Calculated properties

With SCAN, we obtain for GeSi5 [C2/m] a V/N of 20.4 Å^3/atom. With rev-vdW-DF2, we obtain for SnCdO2 [Cm] a V/N of 16.2 Å^3/atom. Calculations on SnGeSi2O8 [P2/m] (under uniaxial strain of +2% in the [010] direction) with rigid-ion Morse (force field) yield a V/N of 9.5 Å^3/atom. With MEAM (force field), we obtain for MnFe2 [P-3m1] (+0.75% biaxial strain in the (0001) plane) a V/N of 12.0 Å^3/atom. With PET-OMat-S (machine-learned potential), we obtain for MnAl (manganese aluminum) [Pm-3m] a V/N of 12.7 Å^3/atom. With PBE+D3, we obtain for In2GaAs3 [I-4m2] a V/N of 26.9 Å^3/atom. Calculations on AgNbO2S [Ima2] with PBEsol yield a V/N of 15.0 Å^3/atom. Calculations on Pt3Cd3Ga2 [Pmm2] (+0.8% uniaxial strain along [001]) with PBE yield a V/N of 18.6 Å^3/atom.